First-principles data

cleavage by F⁻ in water of the Si–N bond of a corner SiF-NH unit in the silicon nitride cage cluster Si₄(NH)₆ with its remaining corners capped by H, microsolvated by 3 extra waters, 1 mol/L etchant, associative route / ωB97M-V/SMD//B3LYP-D4 (remark: this method missed its lab check) / Gibbs free energy of the reactant complex relative to the separated reactants at 25 °C: 27.5 kJ/mol / G_rel of the 1st TS (forming Si–F bond, 25 °C, zero at separated reactants): 59.1 kJ/mol / G(first intermediate, adduct) − G(separated reactants) at 25 °C: 25.6 kJ/mol / ΔG(separated reactants → TS2) at 25 °C (H transfer): 45.4 kJ/mol / Gibbs free energy change from the separated reactants to the second intermediate, an adduct, at 25 °C: 39.2 kJ/mol / G_rel of the product complex (25 °C, reference: infinitely separated reactants): -64.9 kJ/mol
V8C7 (P4332) / RPBE//rev-vdW-DF2 (remark: not checked against measurements) / Gibbs free energy of formation at 200 °C (harmonic approximation): -0.518 eV per atom / Gibbs free energy of formation at 300 °C (harmonic approximation): -0.512 eV per atom / Gibbs free energy of formation at 400 °C (harmonic approximation): -0.506 eV per atom
self-trapped-hole peroxide state (q = +2) in amorphous Ga₂O₃, within a few Å of a VBM O site, initial bonds: O–Ga 1.84 Å, O–Ga 1.92 Å, O–Ga 2.11 Å / DFT-HSE06 (remark: a learned potential made the glass; not checked against measurements, and a related check on crystals missed; one site in one model) / (2+/0) CTL below the CBM: 2.35 eV / (2+/0) CTL above the VBM: 1.03 eV
La,Ta-codoped polar orthorhombic ZrO₂ (Pca2₁) with 3.12% La and 3.12% Ta on the cation sites, fully relaxed, single Zr₃₀LaTaO₆₄ SQS / r2SCAN+rVV10 (remark: not checked against measurements) / isotropic aggregate bulk modulus, (KV + KR)/2: 204 GPa / isotropic aggregate shear modulus, (GV + GR)/2: 105 GPa
tantalum metal (Im3̄m, cubic), O interstitial / PBEsol + defect scattering theory / residual resistivity increase per at.% of defects, dilute limit: 4.22 μΩ cm per at.%
tungsten (Im3̄m, cubic), randomly located nitrogen interstitial defects (N_i), 3.0 defects per 100 lattice sites, static lattice, directionally averaged / r2SCAN + Kubo-Greenwood on PBEsol geometries (remark: not checked against measurements; spin-orbit coupling, which is left out, would probably raise it) / residual electrical resistivity: 23.9 μΩ cm / concentration-normalised residual resistivity of the defects: 8.0 μΩ cm per % of sites
reaction Ti(CH3CH(CH3)O)4* → Ti(CH3CH(CH3)O)3* + CH3CH(CH3)O* on N/Ti-terminated TiN(100) / harmonic transition-state theory on r2SCAN+rVV10//rev-vdW-DF2 (remark: the same calculation in rev-vdW-DF2 missed its lab check on barriers) / log10 k_fwd (s⁻¹) at 200 °C: -4.4 / log10 k_fwd (s⁻¹) at 300 °C: -1.2 / log10 k_fwd (s⁻¹) at 400 °C: 1.0 / common logarithm of the rate constant of the back reaction in s⁻¹ per site, at 300 °C and unit coverages: 8.6 / log10 of the reactive uptake coefficient per gas-surface collision at T = 300 °C: 0.0
gallium(III) nitride, substitutional Au impurity at the Ga site / DFT-r2SCAN (remark: this charge state isn't settled) / Bader charge on Au for defect charge state q = 0: 0.55 e
low-density a-InGaZnO₄ model with ρ = 4.75 g·cm⁻³, In atom (bonded to 5 O; 3.80 Å from the defect) at an O vacancy holding one H (charge -1; as H on metal; the missing O was bonded to 1 In, 1 Ga and 1 Zn; nearest metals Zn at 1.6 Å, Ga at 2.0 Å, In at 2.5 Å, Ga at 3.2 Å and Zn at 3.7 Å) / DFT-r2SCAN (remark: not checked against measurements; a learned potential made the glass; metals trap two of the electrons, and in HSE06 such forms are almost never as stable as charge +1; without the cell's charged background, about 0.2 eV higher per unit of positive charge; with the core hole its sign may differ) / In 1s XPS binding energy shift (initial-state approximation) referenced to the mean of all In sites in the defect-free film: -0.28 eV / In 1s binding energy shift in the initial-state approximation, relative to the same atom without the defect: -0.19 eV
monoclinic HfO2 (P21/c), Rh on Hf's site, net spin 3 μB at charge +2 and 2 μB at charge +1 / DFT-HSE06 (remark: the same atoms are lower as another defect; the spin is unsure; from an extrapolated curve; such values missed their lab check) / relaxation energy in charge state +2, from the equilibrium geometry of charge state +1: 0.94 eV / mean number of phonons emitted (Huang–Rhys factor) on relaxing in charge state +2 from the charge +1 geometry: 29
asymmetric 52.2° grain boundary (5 -11 3)/(-5 -9 7) (Σ31) in fcc Al / r2SCAN + Landauer transport (remark: this method missed its lab check) / area-specific resistance: 0.346 fΩ m² / mean electron reflectivity seen from the (5 1̄1 3) grain: 33.5 % / mean electron reflectivity seen from the (5̄ 9̄ 7) grain: 31.9 % / G/A (Landauer): 0.9464 ×10¹⁵ S/m²
bare Ru(0001), reaction Ru(dmbd)(CO)3 → C9H9O3Ru* + H* (by C-H scission; Ru(dmbd)(CO)3 = tricarbonyl(2,3-dimethylbutadiene)ruthenium) at a full inhibitor layer of butylphosphonic acid (bound by BuPO3H2 → PC4H10O3* + ½ H2; 5.7 per nm²), 1.57 nm² cell / rev-vdW-DF2//r2SCAN+rVV10 (remark: not checked against measurements; a structure isn't fully relaxed; a surface atom is drawn up, over an unknown barrier; from a constrained structure, not a true saddle; the reference layer relaxed to a lower form) / apparent activation energy relative to the separated reactants: 7.72 eV / ETS − EIS, with the adsorbed state as initial state (IS): 8.17 eV / transition-state destabilization by the inhibitor (positive if raised), inhibited minus uninhibited surface at their respective best sites: 10.90 eV
the reaction Si2H6* → SiH3SiH2* + H* on Si-terminated C54-TiSi2(111) precovered with 3.7 N(CH3)2 per nm², 1.36 nm² cell / rev-vdW-DF2 (remark: this method missed its lab check on clean surfaces' barriers; the layer rearranges into a higher form than its reference, and a lower one may exist; the barrier may be far too high, as the top wasn't joined to the reactant; no saddle, as the path falls straight to the products) / ΔE from the separately adsorbed products to the top of the proposed path: 1.10 eV / top of the proposed energy profile, with the gas-phase reactant as the zero of energy: 0.42 eV
formation of CH₃COOH and SiHF(GeH₃)(OGeH₃) from CH₃C(O)OOH and SiHF(GeH₃)₂ in aqueous solution, undissociated solutes at 1 mol L⁻¹ in pure water, no explicit solvent molecules / DLPNO-CCSD(T)/CBS//B3LYP-D4 plus ωB97M-V/SMD solvation (remark: checked against only a few measurements) / change in Gibbs energy on reaction at 25 °C: -464.1 kJ/mol
silver–indium neutral-atom pair in isolation, lowest electronic state found, unrestricted calculation / scalar-relativistic PBE0 (remark: unlike r2SCAN's) / number of spin-up minus spin-down electrons with the atoms 0.6 Å apart: 2
2×1 Si(001) surface (clean except at the reaction site), band of the bend of SiH bonded to Ge and two Si (2 modes per cell) at the reacting site before the step H* + H* → H2(g) (at the two atoms of one dimer (Si-H and Ge-H)), simulation cell of 2.4 nm² / DFT-PBEsol / intensity-weighted average harmonic wavenumber: 588 1/cm
cobalt (P6₃/mmc, hexagonal) / RPBE on rescaled PBEsol geometries (remark: not checked against measurements) / area-normalised bulk conductance in the ballistic limit ([21̄1̄0] direction, 300 K): 1.07 ×10¹⁵ S/m²
bare Cu(111), reaction Hf(NMe2)4 → Hf(NMe2)3* + NMe2* (Hf(NMe2)4 = tetrakis(dimethylamido)hafnium) at a full inhibitor layer of iodoethane (bound by EtI → C2H5* + I*; 2.7 per nm²), less one molecule per cell,, 1.48 nm² cell / r2SCAN+rVV10 (remark: the inhibitors move aside, over an unknown barrier) / net Bader charge of the reacting Hf atom at the TS: 2.28 e / net Bader charge of the reacting N atom at the TS: -1.15 e
amorphous Al₂O₃ with 7.2 OH/nm², reaction [C2H3O2]* + Mo(cht)(CO)3 → [C2H3O2]Mo(cht)(CO)2* + CO (Mo(cht)(CO)3 = tricarbonyl(cycloheptatriene)molybdenum) at a full inhibitor layer of acetic acid (bound by AcOH + OH* → C2H3O2* + H2O; 5.4 per nm²), less one molecule per cell,, supercell area of 1.11 nm² / optB88-vdW//r2SCAN+rVV10 (remark: not checked against measurements; from a constrained structure, not a true saddle; one patch of a glass that a learned potential made; the reference layer relaxed to a lower form; the slab has a lower form) / apparent activation energy relative to the separated reactants: 0.73 eV / ETS − EIS, with the adsorbed state as initial state (IS): 1.79 eV
ordered Ge₀.₂₅Si₀.₇₅ (P4̄m2, tetragonal), Mn interstitial, ordered compound, μi set to the pure elements / r2SCAN with HSE06 band edges (remark: a lower state may be missing; not checked against measurements) / formation energy ΔEf with the Fermi level at the center of the bandgap: 1.49 eV / q minimizing the formation energy E_f(q) at EF = Eg/2 above the VBM: 1 e
nickel–hafnium neutral-atom pair in isolation, screened-to-unscreened ratio of the internuclear potential, for the lowest state found / scalar-relativistic r2SCAN (remark: not checked against measurements) / Coulomb screening function at an internuclear distance of 0.3 Å: 0.113 / Coulomb screening function at an internuclear distance of 0.35 Å: 0.0871 / Coulomb screening function at an internuclear distance of 0.4 Å: 0.0670 / Coulomb screening function at an internuclear distance of 0.45 Å: 0.0523 / Coulomb screening function at an internuclear distance of 0.5 Å: 0.0415 / Coulomb screening function at an internuclear distance of 0.6 Å: 0.0266
the gas-phase dissociative ionization e⁻ + BH2(NEt2) → BH2 + NEt2⁺ (rearranged) + 2 e⁻ / CCSD(T)//ωB97X-D3(BJ) (remark: not checked against measurements) / 0 K thermochemical limit for the reaction: 10.74 eV
substitutional Al at the Ta site in an amorphous Al₂O₃ stack between TaN(001) electrodes with 4.8 extra O/nm², electrode termination layer at interface 1, bonded to 5 N and 1 O atoms, sheet density 8.0×10¹³/cm² / DFT-HSE06 (remark: one site in one model; only its sign was checked against measurements) / ΔΦB,n (> 0 when the effective work function increases): -0.06 eV
short-circuited SrRuO₃/BaTiO₃/SrRuO₃ (001) capacitor with a tetragonal P4mm film and SrO-terminated electrodes, TiO₂-terminated film of 17 cation planes under -0.6% biaxial strain, cubic perovskite SrRuO₃ electrodes coherently strained to the film, sharp interfaces, monodomain / RPBE on r2SCAN+rVV10 geometries (remark: the same calculation in HSE06 missed its lab check; sensitive to spin; a band edge may be pinned at the Fermi level) / electron injection barrier at the electrode from which the polarization points away: 0.97 eV / n-type Schottky barrier with polarisation pointing towards the interface: 0.15 eV / hole barrier height for polarization directed away from the interface: 0.93 eV / φBp at the interface where P points from the film into the electrode: 1.75 eV
initially bare β-Si3N4(10-10), after adsorbing 1.5 HCl per nm², 1.32 nm² cell / r2SCAN+rVV10 (remark: a rebuilt layer, which a real surface needn't reach; from a provisional projection) / arithmetic mean of the H-N ICOHP over added H atoms bonded to 1 N: -8.61 eV / ICOBI_avg (H–N) for added H with 1 H–N bonds: 0.82
gas-phase dissociative electron attachment e⁻ + PhCHO → Ph + HCO⁻, parent molecule: benzaldehyde / PBE0-D3(BJ)//ωB97X-D3(BJ) (remark: not checked against measurements) / 0 K thermochemical limit for the reaction: 3.95 eV
first intermediate in the aqueous cleavage of the Ta-O bond of TaO(OH)2-OTaO(OH)2 (a cluster model of Ta2O5) by HF2⁻ with NH4⁺, 3 further explicit waters, etchant at 1 mol/L, its parts already together, a path on which the metal first binds the new group; at this point: with the bond whole and a new group other than water on the metal / B3LYP-D4/C-PCM / distance between the central Ta and the leaving O: 1.884 Å / new Ta–F bond length: 1.980 Å / new bond–leaving group bond angle: 170 deg
otherwise H-covered Ge(110), band of the antisymmetric Si-H stretch of SiH3 bonded to Ge (one mode per cell) at the reacting site before the step SiH3* → SiH* + H2(g) (at two bonded surface atoms (Ge-SiH3 and Ge-H)), 1.4 nm² cell / rev-vdW-DF2 / vibrational frequency in the harmonic approximation: 2139 1/cm
CH₃-terminated α-cristobalite SiO₂(101) (4.9 Si-CH₃/nm²), surface Si atom (bonded to 3 O, and to O of the adsorbate; 2.3 Å below the adsorbate-free surface's top heavy atom) beside reacted CO2 (turned into C2H3O2 (with CH3 from the slab, on Si)), surface concentration Γ = 0.61 nm⁻² / PBEsol ΔSCF on r2SCAN+rVV10 geometries (remark: its lab check passed, but had no case like this; other products may be lower) / Si 2p3/2 XPS peak position on a binding-energy scale zeroed at the adsorbate-free surface's vacuum level and calibrated with one measured line: 107.59 eV / binding energy offset of the silicon 2p3/2 photoemission peak from the substrate's own peak: 0.37 eV
gadolinium-doped HfO₂ in the polar Pca2_1 phase, Gd on 6.25% of cation sites with compensating V_O on 1.56% of O sites, one Hf₃₀Gd₂O₆₃ quasi-random supercell as a single-domain (111) film, equibiaxial strain of -3%, Voigt axes set with 1 on the long axis and 3 on the polarization vector counted from the fluorite structure / DFT (LDA) (remark: not checked against measurements) / e33: -2.29 C/m² / e31: -0.60 C/m² / e32: -1.64 C/m² / e15: 0.02 C/m² / e24: 0.87 C/m²
amorphous ternary oxide containing indium and zinc in a mole ratio of 1 to 1, O atom (bonded to 2 In and 2 Zn at 1.97 to 2.19 Å), non-defective cell, melt-quench realization 1 / HSE06 on r2SCAN geometries (remark: such values missed their lab check; a learned potential made the glass) / nuclear quadrupole coupling constant C_Q of ¹⁷O: -1.18 MHz
Ta at the coincidence interface of Cu(111) with bcc Ta(110), 1 solute per 0.78 nm², 14:10 surface unit cell match, twist angle 10.2°, Ta strain 3.1% and -2.7% / RPBE (remark: not checked against measurements; an idealized interface, with no sites tried inside the Ta) / segregation energy at the most stable site, relative to a substitutional site in bulk Cu (negative = favorable segregation): -0.76 eV